{"formula": "rubidium indium telluride (RbInTe2)", "sg": "I4/mcm", "xc": "r²SCAN", "r2SCAN high-frequency relative permittivity": 6.16}
{"formula": "beta-BiI", "sg": "C2/m", "xc": "r²SCAN", "r2SCAN high-frequency relative permittivity": 8.31}
{"formula": "Cs3SbF6", "sg": "R3", "xc": "r²SCAN", "r2SCAN high-frequency relative permittivity": 2.36}
{"formula": "rubidium silver carbide (RbAgC2)", "sg": "P-6m2", "xc": "r²SCAN", "r2SCAN high-frequency relative permittivity": 2.67}
{"formula": "Tl4BrCl3", "sg": "Im-3m", "xc": "r²SCAN", "r2SCAN high-frequency relative permittivity": 5.27}
{"formula": "Ag2MgSiSe4", "sg": "I-42m", "xc": "r²SCAN", "r2SCAN high-frequency relative permittivity": 6.26}
{"formula": "barium lutetium zinc oxide (BaLu2ZnO5)", "sg": "Immm", "xc": "r²SCAN", "r2SCAN high-frequency relative permittivity": 4.23}
{"formula": "double perovskite Ba2LuNbO6", "xc": "r²SCAN", "r2SCAN high-frequency relative permittivity": 4.54}
{"formula": "Mg2PN3", "sg": "Cc", "xc": "r²SCAN", "r2SCAN high-frequency relative permittivity": 4.11}
{"formula": "P2O5", "sg": "Fdd2", "xc": "r²SCAN", "r2SCAN high-frequency relative permittivity": 2.43}
{"formula": "sodium strontium selenide (Na2SrSe2)", "sg": "P-3m1", "xc": "r²SCAN", "r2SCAN high-frequency relative permittivity": 4.02}
{"formula": "SrHg(CO3)2", "sg": "P21/c", "xc": "r²SCAN", "r2SCAN high-frequency relative permittivity": 2.87}
{"formula": "sodium barium antimonide (NaBaSb)", "sg": "P-62m", "xc": "r²SCAN", "r2SCAN high-frequency relative permittivity": 8.24}
{"formula": "barium lutetium oxide (BaLu2O4)", "sg": "Cmcm", "xc": "r²SCAN", "r2SCAN high-frequency relative permittivity": 4.09}
{"formula": "sodium palladium carbide (Na2PdC2)", "sg": "P-3m1", "xc": "r²SCAN", "r2SCAN high-frequency relative permittivity": 6.58}
{"formula": "sodium lanthanum sulfide (NaLaS2)", "sg": "P63/mmc", "xc": "r²SCAN", "r2SCAN high-frequency relative permittivity": 4.73}
{"formula": "calcium indium phosphide (CaIn2P2)", "sg": "P63/mmc", "xc": "r²SCAN", "r2SCAN high-frequency relative permittivity": 10.14}
{"formula": "Ba2SbCl", "sg": "R-3m", "xc": "r²SCAN", "r2SCAN high-frequency relative permittivity": 6.01}
{"formula": "M-fergusonite LuNbO4", "xc": "r²SCAN", "r2SCAN high-frequency relative permittivity": 4.62}
{"formula": "lithium copper sulfide (LiCu3S2)", "sg": "P21", "xc": "r²SCAN", "r2SCAN high-frequency relative permittivity": 7.61}
{"formula": "lithium strontium calcium hydride (Li2SrCaH6)", "sg": "P4/mmm", "xc": "r²SCAN", "r2SCAN high-frequency relative permittivity": 4.47}
{"formula": "lead tin fluoride (Pb2SnF6)", "sg": "Imm2", "xc": "r²SCAN", "r2SCAN high-frequency relative permittivity": 3.22}
{"formula": "Rb6(O2)Br4", "sg": "C2/c", "xc": "r²SCAN", "r2SCAN high-frequency relative permittivity": 2.51}
{"formula": "K3NCl6", "sg": "C2/m", "xc": "r²SCAN", "r2SCAN high-frequency relative permittivity": 2.82}
{"formula": "barium magnesium antimonide (BaMg5Sb4)", "sg": "P-3m1", "xc": "r²SCAN", "r2SCAN high-frequency relative permittivity": 10.00}
{"formula": "thallium niobium sulfide (Tl3NbS4)", "sg": "I-43m", "xc": "r²SCAN", "r2SCAN high-frequency relative permittivity": 6.72}
{"formula": "SrAgAs", "sg": "P63/mmc", "xc": "r²SCAN", "r2SCAN high-frequency relative permittivity": 13.92}
{"formula": "potassium calcium fluoride (KCaF3)", "sg": "R3c", "xc": "r²SCAN", "r2SCAN high-frequency relative permittivity": 2.01}
{"formula": "bismuth cadmium sulfide (Bi2CdS4)", "sg": "Fd-3m", "xc": "r²SCAN", "r2SCAN high-frequency relative permittivity": 8.79}
{"formula": "antiperovskite Sr3SbN", "xc": "r²SCAN", "r2SCAN high-frequency relative permittivity": 8.21}
{"formula": "Bi2SiO5", "sg": "Cmc21", "xc": "r²SCAN", "r2SCAN high-frequency relative permittivity": 4.55}
{"formula": "AlV2BO8", "sg": "C2", "xc": "r²SCAN", "r2SCAN high-frequency relative permittivity": 3.03}